{"compound": "ordered ZnS0.125Se0.875", "space_group": "P3m1, No. 156", "system": "Cl dopant on a Se site (site 3 of 7), substituted fraction x = 1/21", "method": "LDA", "remark": "doubtful: it includes the strain energy of another functional's geometry", "substitution energy [eV]": 1.1}
{"compound": "Pt3Al", "space_group": "Pm-3m, No. 221", "system": "Mn dopant on a Pt site, substituted fraction x = 1/24", "method": "r2SCAN", "substitution energy [eV]": -0.8}
{"compound": "In5GaSb6", "space_group": "Pmm2, No. 25", "system": "Cd dopant on an In site (site 1 of 3), substituted fraction x = 1/20", "method": "PBEsol", "remark": "doubtful", "substitution energy [eV]": 0.3}
{"compound": "LiInSe2 (lithium indium selenide)", "space_group": "I4_1/amd, No. 141", "system": "Cl dopant on a Se site, substituted fraction x = 1/16", "method": "WC", "remark": "doubtful: it includes the strain energy of another functional's geometry", "substitution energy [eV]": -1.4}
{"compound": "wurtzite-stannite MgCu2SiS4", "system": "Hf dopant on a Cu site, substituted fraction x = 1/8", "method": "TM", "remark": "doubtful: it includes the strain energy of another functional's geometry", "substitution energy [eV]": 1.1}
{"compound": "Ba2GeTe2F2", "space_group": "P-4m2, No. 115", "system": "As dopant on a Te site, substituted fraction x = 1/8", "method": "r2SCAN", "substitution energy [eV]": 1.3}
{"compound": "Sc3NiGa3Ge2", "space_group": "P31m", "system": "Pb substituting for Ge, 1 in 6", "method": "r2SCAN+rVV10", "substitution energy [eV]": 1.5}
{"compound": "α-tin", "system": "Mg at a substitutional site, substituted fraction x = 1/32", "method": "MACE-MPA-0 (machine-learned potential)", "substitution energy [eV]": 0.2}
{"compound": "Cu2HgSiS4", "space_group": "Pmn2_1, No. 31", "system": "Fe dopant on a Hg site, substituted fraction x = 1/4", "method": "SevenNet-0 (machine-learned potential)", "substitution energy [eV]": -0.2}
{"compound": "HfPdSi", "space_group": "Pnma, No. 62", "system": "Sc dopant on a Hf site, substituted fraction x = 1/8", "method": "HSE06", "remark": "doubtful: it includes the strain energy of another functional's geometry", "substitution energy [eV]": 0.0}
{"compound": "Ti4CrGa3", "space_group": "I4/mmm, No. 139", "system": "vanadium dopant on a Ti site, substituted fraction x = 1/16", "method": "HSE06", "substitution energy [eV]": 0.8}
{"compound": "Y4SbBi3", "space_group": "P2/c, No. 13", "system": "Se dopant on a Bi site (site 3 of 3), substituted fraction x = 1/12", "method": "LDA", "remark": "doubtful: it includes the strain energy of another functional's geometry", "substitution energy [eV]": -1.9}
{"compound": "In4PAsSb2", "space_group": "P3m1, No. 156", "system": "Se dopant on an As site, substituted fraction x = 1/4", "method": "r2SCAN+rVV10", "substitution energy [eV]": 0.0}
{"compound": "Zr5Ir3", "space_group": "P6_3/mcm, No. 193", "system": "Rh dopant on an Ir site, substituted fraction x = 1/12", "method": "PBEsol", "substitution energy [eV]": 0.3}
{"compound": "TaCo3", "space_group": "I4/mmm", "system": "W substituting for Ta, 1 in 8", "method": "MACE-MPA-0 (machine-learned potential)", "substitution energy [eV]": 0.5}
{"compound": "GaGeO3", "space_group": "P-31m, No. 162", "system": "Si dopant on a Ga site, substituted fraction x = 1/6", "method": "LDA", "substitution energy [eV]": -0.8}
{"compound": "1T'-TaTe2", "space_group": "C2/m", "system": "Hf substituting for Ta (site 1 of 2), 1 in 9", "method": "TM", "remark": "doubtful: it includes the strain energy of another functional's geometry", "substitution energy [eV]": -0.8}
{"compound": "Rb2KNbO4", "space_group": "I-42m, No. 121", "system": "Ba dopant on a K site, substituted fraction x = 1/4", "method": "PBEsol", "substitution energy [eV]": -0.3}
{"compound": "TiNb2Sb", "space_group": "P42/mmc", "system": "In substituting for Sb, 1 in 8", "method": "HSE06", "substitution energy [eV]": 1.5}
{"compound": "PtNi2Al3", "space_group": "P4/mmm, No. 123", "system": "Cd dopant on an Al site (14-fold site), substituted fraction x = 1/12", "method": "r2SCAN+SOC", "remark": "doubtful", "substitution energy [eV]": 1.6}
{"compound": "NaInSe2", "space_group": "R-3m, No. 166", "system": "Si dopant on an In site, substituted fraction x = 1/7", "method": "r2SCAN", "substitution energy [eV]": 2.1}
{"compound": "Ba5Ga5Sn", "space_group": "P-6m2, No. 187", "system": "Pb dopant on a Sn site, substituted fraction x = 1/4", "method": "optPBE-vdW", "substitution energy [eV]": 0.2}
{"compound": "SnGe2SiSe8", "space_group": "P2", "system": "Ga substituting for Ge (site 2 of 2), 1 in 8", "method": "BEEF-vdW", "remark": "doubtful: it includes the strain energy of another functional's geometry", "substitution energy [eV]": 0.1}
{"compound": "Ir2ZnGa", "space_group": "Fm-3m, No. 225", "system": "Cd dopant on a Ga site, substituted fraction x = 1/8", "method": "mBEEF", "remark": "doubtful: it includes the strain energy of another functional's geometry", "substitution energy [eV]": 2.5}
{"compound": "HfTi4Mo3Si8", "space_group": "Pmm2, No. 25", "system": "C dopant on a Si site (site 2 of 4), substituted fraction x = 1/16", "method": "r2SCAN", "substitution energy [eV]": 0.7}
{"compound": "TlSe-type In0.5Ga0.5Te", "system": "Be dopant on a Ga site, substituted fraction x = 1/8", "method": "WC", "remark": "doubtful: it includes the strain energy of another functional's geometry", "substitution energy [eV]": 0.2}
{"compound": "Ti2Sn", "space_group": "P63/mmc", "system": "Zn substituting for Sn, 1 in 12", "method": "r2SCAN", "remark": "doubtful", "substitution energy [eV]": 0.7}
{"compound": "chalcopyrite AgInS2", "space_group": "I-42d", "system": "Cd substituting for In, 1 in 8", "method": "r2SCAN+rVV10", "substitution energy [eV]": 1.1}
{"compound": "PdNb2Te6", "system": "Ir substituting for Nb in a sheet, 1 in 6", "method": "r2SCAN+SOC", "remark": "doubtful: it includes the strain energy of another functional's geometry", "substitution energy [eV]": 1.9}
{"compound": "TaWS2Se2", "space_group": "R3m, No. 160", "system": "Br dopant on a Se site (next to 3 W), substituted fraction x = 1/8", "method": "rVV10", "substitution energy [eV]": 0.6}
{"compound": "Ge9C", "space_group": "R3m, No. 160", "system": "Ga dopant on a Ge site (site 8 of 9), substituted fraction x = 1/36", "method": "r2SCAN", "substitution energy [eV]": 0.2}
{"compound": "ScPdIn5", "space_group": "P4/mmm, No. 123", "system": "Zr dopant on a Sc site, substituted fraction x = 1/4", "method": "r2SCAN", "substitution energy [eV]": 0.5}